First-principles data

Task: estimate the r2SCAN+rVV10 on rescaled PBEsol geometries result for the surface step with line direction [010] on the (100) plane of TiN in Fm-3m, cubic (one atomic layer in height, derived from (601) without reconstruction, steps separated by terraces of width 12.6 Å) (remark: rough, as it depends on the slab's thickness; such dipoles came out smaller than the few measured ones).
Answer: step dipole per period along the edge (positive values lower the work function) -0.002 D

Task: estimate the LDA on rescaled PBEsol geometries result for the surface step with line direction [001] on the (110) plane of Ta in Im-3m, cubic (one atomic layer in height, derived from (310) without reconstruction, steps separated by terraces of width 4.6 Å) (remark: such dipoles came out smaller than the few measured ones).
Answer: step dipole per period along the edge (positive values lower the work function) 0.393 D

Q: What does RPBE on rescaled PBEsol geometries give for the close-packed B-type step (triangular microfacet) on the (111) surface of CoSi2 (CaF2 type, unreconstructed, intact Si-Co-Si terrace layer, step height 1 layer, vicinal plane (553), terrace width 14.1 Å, 3rd lowest-energy edge (PBEsol, midpoint μ), min. CN = 4 at Co, ΔN_Si = −1 per period vs. bulk + terraces) (remark: such dipoles came out smaller than the few measured ones)?
A: The step dipole per period along the edge (positive values lower the work function) is 0.537 D.

Q: What does PBEsol give for the close-packed B-type step (triangular microfacet) on the (111) surface of NiSi2 (fluorite structure, unreconstructed, terrace ending in a whole Si-Ni-Si layer, one layer high, from the vicinal (553) surface with terraces 14.3 Å wide, second lowest-energy edge termination in PBEsol at midway chemical potentials, whose least coordinated atom is Ni with 4 neighbours, with 1 fewer Si atom per period than the crystal and its terraces would have) (remark: rough, as it depends on the slab's thickness; such dipoles came out smaller than the few measured ones)?
A: The step dipole per period along the edge (positive values lower the work function) is -0.167 D.

Task: estimate the LDA on rescaled PBEsol geometries result for the surface step with line direction [010] on the (100) plane of Ir in Fm-3m, cubic (one atomic layer in height, derived from (501) without reconstruction, steps separated by terraces of width 9.6 Å) (remark: such dipoles came out smaller than the few measured ones).
Answer: step dipole per period along the edge (positive values lower the work function) 0.258 D

Q: What does r2SCAN+rVV10 on rescaled PBEsol geometries give for the type A step (close-packed edge, {100}-type riser) between (111) terraces of Al in Fm-3m, cubic (one atomic layer in height, derived from (335) without reconstruction, steps separated by terraces of width 9.0 Å) (remark: such dipoles came out smaller than the few measured ones)?
A: The step dipole per period along the edge (positive values lower the work function) is -0.076 D.

Q: What does LDA on rescaled PBEsol geometries give for the surface step with line direction [1-11] on the (110) plane of MoSi2 (C11b structure, unreconstructed, one layer high, from the vicinal (2 1 -1) surface with terraces 5.9 Å wide, lowest-energy edge termination in PBEsol at midway chemical potentials, whose least coordinated atom is Si with 5 neighbours, stoichiometric) (remark: such dipoles came out smaller than the few measured ones)?
A: The step dipole per period along the edge (positive values lower the work function) is -0.194 D.

Task: estimate the LDA on rescaled PBEsol geometries result for the close-packed steps, alternately of type A and type B, between (0001) terraces of Ru in P6_3/mmc, hexagonal (non-reconstructed (01-19) vicinal with single-height steps separating terraces of width 10.5 Å, per-step average over the alternating pair) (remark: such dipoles came out smaller than the few measured ones).
Answer: step dipole per period along the edge (positive values lower the work function) 0.193 D

Task: estimate the r2SCAN+rVV10 on rescaled PBEsol geometries result for the step along [010] on the Al-ended (100) surface of RuAl in Pm-3m (unreconstructed, one layer high, from the vicinal (401) surface with terraces 11.9 Å wide, lowest-energy edge termination in PBEsol at midway chemical potentials, whose least coordinated atom is Al with 6 neighbours, with 0.5 more Al atoms per period than the crystal and its terraces would have) (remark: such dipoles came out smaller than the few measured ones).
Answer: step dipole per period along the edge (positive values lower the work function) -0.467 D

Task: estimate the r2SCAN+rVV10 on rescaled PBEsol geometries result for the open step along [11-2] on the (111) surface of Rh in Fm-3m (unreconstructed, one layer high, from the vicinal (354) surface with terraces 10.7 Å wide) (remark: run without spin, though a magnetic state lies lower; such dipoles came out smaller than the few measured ones).
Answer: step dipole per period along the edge (positive values lower the work function) 0.379 D

Q: What does LDA on rescaled PBEsol geometries give for the [01-1]-oriented step edge, as found on vicinal surfaces inclined toward (111), on the (211) face of Mo in Im-3m, cubic (one atomic layer in height, derived from (533) without reconstruction, steps separated by terraces of width 14.4 Å) (remark: rough, as it depends on the slab's thickness; such dipoles came out smaller than the few measured ones)?
A: The step dipole per period along the edge (positive values lower the work function) is 0.105 D.

Q: What does RPBE on rescaled PBEsol geometries give for the surface step with line direction [1-11] on the (110) plane of W in Im-3m, cubic (one atomic layer in height, derived from (5 4 -1) without reconstruction, steps separated by terraces of width 11.6 Å) (remark: such dipoles came out smaller than the few measured ones)?
A: The step dipole per period along the edge (positive values lower the work function) is 0.167 D.

Task: estimate the PBEsol result for the surface step with line direction [011] on the (100) plane of Cu in Fm-3m, cubic (one atomic layer in height, derived from (3 -1 1) without reconstruction, steps separated by terraces of width 3.8 Å) (remark: rough, as it depends on the slab's thickness; such dipoles came out smaller than the few measured ones).
Answer: step dipole per period along the edge (positive values lower the work function) 0.033 D

Q: What does PBEsol give for a step running parallel to [010] on Al-terminated (100) terraces of NiAl in Pm-3m, cubic (unreconstructed monolayer-high step on vicinal (401) with 11.4 Å wide terraces, second most favorable edge termination in PBEsol at the midpoint of the chemical potential range, 6-fold Al as its least coordinated atom, 0.5 extra Al atoms per step repeat over bulk plus terraces) (remark: such dipoles came out smaller than the few measured ones)?
A: The step dipole per period along the edge (positive values lower the work function) is -0.086 D.

Task: estimate the LDA on rescaled PBEsol geometries result for the surface step with line direction [1-10] on the (110) plane of WSi2 (C11b structure, unreconstructed, one layer high, from the vicinal (1 1 -1) surface with terraces 7.8 Å wide, second lowest-energy edge termination in PBEsol at midway chemical potentials, whose least coordinated atom is Si with 5 neighbours, stoichiometric) (remark: such dipoles came out smaller than the few measured ones).
Answer: step dipole per period along the edge (positive values lower the work function) -0.225 D

Q: What does LDA on rescaled PBEsol geometries give for the open [11-2] step on the (111) surface of Al3Sc (L12 structure, unreconstructed, one layer high, from the vicinal (243) surface with terraces 8.6 Å wide, second lowest-energy edge termination in PBEsol at midway chemical potentials, whose least coordinated atom is Al with 6 neighbours, with 0.33 fewer Sc atoms per period than the crystal and its terraces would have) (remark: such dipoles came out smaller than the few measured ones)?
A: The step dipole per period along the edge (positive values lower the work function) is 0.026 D.

Q: What does PBEsol give for the open [1-100] step on the (0001) surface of Ti in P6_3/mmc, hexagonal (non-reconstructed (11-24) vicinal with single-height steps separating terraces of width 2.9 Å, per-step average over the alternating pair) (remark: such dipoles came out smaller than the few measured ones)?
A: The step dipole per period along the edge (positive values lower the work function) is 0.587 D.

Task: estimate the LDA on rescaled PBEsol geometries result for the step along [001] on the (110) surface of Ag in Fm-3m (unreconstructed, one layer high, from the vicinal (650) surface with terraces 15.8 Å wide) (remark: rough, as it depends on the slab's thickness; such dipoles came out smaller than the few measured ones).
Answer: step dipole per period along the edge (positive values lower the work function) 0.058 D

Q: What does LDA on rescaled PBEsol geometries give for the open [1-100] step on the (0001) surface of Co in P6_3/mmc, hexagonal (non-reconstructed (11-24) vicinal with single-height steps separating terraces of width 2.5 Å, per-step average over the alternating pair) (remark: such dipoles came out smaller than the few measured ones)?
A: The step dipole per period along the edge (positive values lower the work function) is 0.241 D.